DFT results

Task: estimate the r²SCAN result for NdMo6Se8 in R-3.
Answer: absorption of a small sphere in water (400 to 700 nm) 6.7 μm²/μm³ and absorption of a small sphere in water (700 to 1350 nm) 1.4 μm²/μm³

Q: What does r²SCAN give for Mg₂Ga₃Al₃ in Pmmm?
A: The absorption of a small sphere in water (400 to 700 nm) is 3.9 μm²/μm³ and the absorption of a small sphere in water (700 to 1350 nm) is 1.4 μm²/μm³.

Q: What does r²SCAN give for Zr₆Rh₅Pt in Immm?
A: The absorption of a small sphere in water (400 to 700 nm) is 19 μm²/μm³ and the absorption of a small sphere in water (700 to 1350 nm) is 5.1 μm²/μm³.

Task: estimate the r²SCAN result for rhombohedral Gd₂Fe₁₇.
Answer: absorption of a small sphere in water (400 to 700 nm) 14 μm²/μm³ and absorption of a small sphere in water (700 to 1350 nm) 5.4 μm²/μm³

Task: estimate the r²SCAN result for V₅Mn₃ in P4/mmm.
Answer: absorption of a small sphere in water (400 to 700 nm) 9.2 μm²/μm³ and absorption of a small sphere in water (700 to 1350 nm) 4.1 μm²/μm³

Q: What does r²SCAN give for Ta₃NbW in C2/m?
A: The absorption of a small sphere in water (400 to 700 nm) is 14 μm²/μm³ and the absorption of a small sphere in water (700 to 1350 nm) is 5.6 μm²/μm³.

Q: What does r²SCAN give for BiCoS₂ in R3̄m?
A: The absorption of a small sphere in water (400 to 700 nm) is 15 μm²/μm³ and the absorption of a small sphere in water (700 to 1350 nm) is 6.1 μm²/μm³.

Q: What does r²SCAN give for Pd₃ZnSb₈ in R3̄?
A: The absorption of a small sphere in water (400 to 700 nm) is 10 μm²/μm³ and the absorption of a small sphere in water (700 to 1350 nm) is 3.7 μm²/μm³.

Q: What does r²SCAN give for BaAuZn₂ in R3m?
A: The absorption of a small sphere in water (400 to 700 nm) is 32 μm²/μm³ and the absorption of a small sphere in water (700 to 1350 nm) is 6.5 μm²/μm³.

Task: estimate the r2SCAN+U result for PbCrO₃ in Pm3̄m.
Answer: absorption of a small sphere in water (400 to 700 nm) 6.3 μm²/μm³ and absorption of a small sphere in water (700 to 1350 nm) 19 μm²/μm³

Task: estimate the r²SCAN result for ZrPd₆Pt in P4/mmm.
Answer: absorption of a small sphere in water (400 to 700 nm) 11 μm²/μm³ and absorption of a small sphere in water (700 to 1350 nm) 4.8 μm²/μm³

Task: estimate the r²SCAN result for Nb2Au in I4/mmm.
Answer: absorption of a small sphere in water (400 to 700 nm) 13 μm²/μm³ and absorption of a small sphere in water (700 to 1350 nm) 3.7 μm²/μm³

Task: estimate the r²SCAN result for MgNiZn₄ in Pmma.
Answer: absorption of a small sphere in water (400 to 700 nm) 11 μm²/μm³ and absorption of a small sphere in water (700 to 1350 nm) 4.0 μm²/μm³

Q: What does r²SCAN give for BaIrInSn in R3m?
A: The absorption of a small sphere in water (400 to 700 nm) is 26 μm²/μm³ and the absorption of a small sphere in water (700 to 1350 nm) is 7.0 μm²/μm³.

Q: What does r²SCAN give for Sc₆RhCu₅ in Cmmm?
A: The absorption of a small sphere in water (400 to 700 nm) is 26 μm²/μm³ and the absorption of a small sphere in water (700 to 1350 nm) is 7.9 μm²/μm³.

Q: What does r²SCAN give for ZrW₄Mo₅ in P4/mmm?
A: The absorption of a small sphere in water (400 to 700 nm) is 11 μm²/μm³ and the absorption of a small sphere in water (700 to 1350 nm) is 3.5 μm²/μm³.

Task: estimate the r²SCAN result for SmNiGe₂ in Cmcm.
Answer: absorption of a small sphere in water (400 to 700 nm) 15 μm²/μm³ and absorption of a small sphere in water (700 to 1350 nm) 6.7 μm²/μm³

Task: estimate the r²SCAN result for Sr₄Pd₅PtP₆ in Immm.
Answer: absorption of a small sphere in water (400 to 700 nm) 16 μm²/μm³ and absorption of a small sphere in water (700 to 1350 nm) 9.4 μm²/μm³

Task: estimate the r²SCAN result for TiPd2Au in P4/mmm.
Answer: absorption of a small sphere in water (400 to 700 nm) 7.4 μm²/μm³ and absorption of a small sphere in water (700 to 1350 nm) 3.9 μm²/μm³

Q: What does r²SCAN give for CaAu3Al3 in P21/m?
A: The absorption of a small sphere in water (400 to 700 nm) is 20 μm²/μm³ and the absorption of a small sphere in water (700 to 1350 nm) is 3.8 μm²/μm³.

Q: What does r²SCAN give for YPdSn2 in P4/nmm?
A: The absorption of a small sphere in water (400 to 700 nm) is 15 μm²/μm³ and the absorption of a small sphere in water (700 to 1350 nm) is 5.1 μm²/μm³.

Q: What does r²SCAN give for Cu₃Ag₂Al₂ in C2/m?
A: The absorption of a small sphere in water (400 to 700 nm) is 22 μm²/μm³ and the absorption of a small sphere in water (700 to 1350 nm) is 3.0 μm²/μm³.

Task: estimate the r²SCAN result for V₄Cr₅Al in P4/mmm.
Answer: absorption of a small sphere in water (400 to 700 nm) 7.2 μm²/μm³ and absorption of a small sphere in water (700 to 1350 nm) 6.2 μm²/μm³

Q: What does r²SCAN give for SrNiAgGe in P4/nmm?
A: The absorption of a small sphere in water (400 to 700 nm) is 32 μm²/μm³ and the absorption of a small sphere in water (700 to 1350 nm) is 6.8 μm²/μm³.